{"formula": "Au8Zn2Al", "sg": "C2/m", "xc": "DFT (r2SCAN)", "shortest distance from Al to its first shell of neighbours [Å]": 2.644, "longest distance from Al to its first shell of neighbours [Å]": 3.239}
{"formula": "intermetallic Ca2Au2Ga3Al", "sg": "Cm, #8", "xc": "DFT (r2SCAN)", "shortest distance from Al to its first shell of neighbours [Å]": 2.632, "longest distance from Al to its first shell of neighbours [Å]": 2.787}
{"formula": "cerium ruthenium aluminum carbide (Ce2Ru2Al2C)", "sg": "C2/m, #12", "xc": "DFT (PBEsol)", "shortest distance from Al to its first shell of neighbours [Å]": 2.459, "longest distance from Al to its first shell of neighbours [Å]": 2.750}
{"formula": "intermetallic Fe4IrAl5", "sg": "P4/mmm, #123", "case": "+1.6% biaxial strain in the (001) plane", "xc": "DFT (PBEsol)", "remark": "doubtful", "shortest distance from Al to its first shell of neighbours [Å]": 2.484}
{"formula": "AlB2N3", "sg": "Cm, #8", "xc": "r2SCAN+rVV10", "shortest distance from Al to its first shell of neighbours [Å]": 1.760, "longest distance from Al to its first shell of neighbours [Å]": 1.969}
{"formula": "intermetallic Pd7Al3", "sg": "C2/m, #12", "xc": "DFT (r2SCAN)", "shortest distance from Al to its first shell of neighbours [Å]": 2.532, "longest distance from Al to its first shell of neighbours [Å]": 3.079}
{"formula": "ordered Al3Te3.5Se0.5", "sg": "Pm, #6", "xc": "r2SCAN+D3(BJ)", "shortest distance from Al to its first shell of neighbours [Å]": 2.527, "longest distance from Al to its first shell of neighbours [Å]": 3.384}
{"formula": "intermetallic Ru2CuAl6", "sg": "C2/m, #12", "xc": "DFT (r2SCAN)", "shortest distance from Al to its first shell of neighbours [Å]": 2.551, "longest distance from Al to its first shell of neighbours [Å]": 3.173}